- rhombohedral ReSSe [R3m]: DFT-LDA density of states within about 0.2 eV of the Fermi level 0.653 states/eV per atom, mean Fermi velocity 3.671 10⁵ m/s
- hexagonal AlSn [P6₃/mmc]: WC density of states within about 0.2 eV of the Fermi level 0.451 states/eV per atom, mean Fermi velocity 10.70 10⁵ m/s
- hexagonal WC, +1% biaxial strain in the (0001) plane: DFT (PBEsol) density of states within about 0.2 eV of the Fermi level 0.154 states/eV per atom, mean Fermi velocity 5.254 10⁵ m/s, energy relative to the unstrained cell 5.315 meV/atom, mean in-plane stress, positive in tension 8.741 GPa
- B2 SnSb: DFT (PBEsol) density of states within about 0.2 eV of the Fermi level 0.575 states/eV per atom, mean Fermi velocity 13.16 10⁵ m/s
- tetragonal LiFeP [P4/nmm], +4.5% uniaxial strain along [110]: DFT (PBEsol) density of states within about 0.2 eV of the Fermi level 0.506 states/eV per atom, energy relative to the unstrained cell 14.99 meV/atom, uniaxial stress, positive in tension 7.930 GPa
- HfNbN2 [P4/mmm]: r2SCAN meta-GGA density of states within about 0.2 eV of the Fermi level 0.430 states/eV per atom, mean Fermi velocity 8.507 10⁵ m/s
- cubic LiTiPt₂ [Fm3̄m]: DFT (PBE) density of states within about 0.2 eV of the Fermi level 0.681 states/eV per atom, mean Fermi velocity 5.278 10⁵ m/s
- monoclinic Si₄GeCSn₂ [Cm], +1.5% biaxial strain in the (001) plane: DFT (PBEsol) density of states within about 0.2 eV of the Fermi level 0.122 states/eV per atom, energy relative to the unstrained cell 4.105 meV/atom, mean in-plane stress, positive in tension 2.155 GPa
- orthorhombic BaNiOSe [Cmcm], +0.5% uniaxial strain along [100]: DFT (PBE) density of states within about 0.2 eV of the Fermi level 0.690 states/eV per atom, energy relative to the unstrained cell 0.042 meV/atom, uniaxial stress, positive in tension 0.367 GPa
- B2 ScAg [Pm3̄m]: TPSS density of states within about 0.2 eV of the Fermi level 0.831 states/eV per atom, mean Fermi velocity 4.475 10⁵ m/s
- CoAgB2 [Amm2]: DFT-LDA density of states within about 0.2 eV of the Fermi level 0.445 states/eV per atom, mean Fermi velocity 2.789 10⁵ m/s
- tetragonal MnFe₄ [I4/mmm], +1% biaxial strain in the (001) plane: SCAN density of states within about 0.2 eV of the Fermi level 0.772 states/eV per atom, spin polarisation near the Fermi level -53.47 %, largest spin moment on one atom 3.095 μB
- cubic FePd [Pm3̄m]: DFT (PBEsol) (remark: not the ground state) density of states within about 0.2 eV of the Fermi level 1.457 states/eV per atom, mean Fermi velocity 2.797 10⁵ m/s, spin polarisation near the Fermi level -84.25 %, largest spin moment on one atom 3.039 μB, energy relative to the CuPt type structure 67.92 meV/atom [expt.: FePd (CuAu (L1_0) type, ordered, P4/mmm): ordered moment 2.9 μB (for Fe, extrapolated to 0 K, neutron diffraction and magnetization)]
- Pd: DFT (PBE) density of states within about 0.2 eV of the Fermi level 2.239 states/eV per atom, mean Fermi velocity 2.799 10⁵ m/s, shear modulus (Hill average) 46.64 GPa, Young's modulus (Hill average) 128.2 GPa, elastic constant C11 203.3 GPa, elastic constant C12 153.2 GPa [expt.: shear modulus 44.1 GPa (polycrystal, 293 K), Young's modulus 113 GPa (fcc), C11 227.1 GPa (fcc, 298 K), C12 176.1 GPa (fcc)]
- orthorhombic FePtNi₂ [Pmm2], -4.5% biaxial strain in the (001) plane, other dimensions held: DFT (PBE) density of states within about 0.2 eV of the Fermi level 0.855 states/eV per atom, spin polarisation near the Fermi level -54.19 %, largest spin moment on one atom 2.890 μB, energy relative to the unstrained cell 82.72 meV/atom, mean in-plane stress, positive in tension -26.00 GPa
- tetragonal Sr₂HfRuO₆ [I4/m], +1.12% shear strain between [110] and [001]: DFT (PBE) (remark: doubtful: the cells may differ in a second way, such as a distortion that only some of them made, so their differences needn't come from the stated change) density of states within about 0.2 eV of the Fermi level 0.283 states/eV per atom, spin polarisation near the Fermi level -98.94 %, energy relative to the unstrained cell -0.194 meV/atom, shear stress 0.390 GPa
- CuMgO2 [P-6m2]: DFT (PBEsol) density of states within about 0.2 eV of the Fermi level 0.430 states/eV per atom, mean Fermi velocity 3.076 10⁵ m/s
- rhombohedral Li₄Ag₂ZnGa [R3m]: revTPSS density of states within about 0.2 eV of the Fermi level 0.309 states/eV per atom
- trigonal Co₂NiAl₆ [P3̄m1], on the lattice of Co2NiSi6: DFT (PBEsol) density of states within about 0.2 eV of the Fermi level 0.502 states/eV per atom
- hexagonal Li₂PbSi [P6₃/mmc]: revPBE (remark: doubtful) density of states within about 0.2 eV of the Fermi level 0.362 states/eV per atom
- SiGa [P63mc]: SCAN density of states within about 0.2 eV of the Fermi level 0.381 states/eV per atom, mean Fermi velocity 9.099 10⁵ m/s
- orthorhombic PtGe₂ [Pnnm], -2% biaxial strain in the (001) plane: r2SCAN meta-GGA density of states within about 0.2 eV of the Fermi level 0.405 states/eV per atom, energy relative to the unstrained cell 8.570 meV/atom, mean in-plane stress, positive in tension -3.549 GPa
- monoclinic IrCu₂Al₆ [P2/m]: r2SCAN meta-GGA density of states within about 0.2 eV of the Fermi level 0.312 states/eV per atom
- orthorhombic CoNiSi₂ [Pmn2₁], +2.25% shear strain between [001] and [010]: r²SCAN+rVV10 density of states within about 0.2 eV of the Fermi level 0.301 states/eV per atom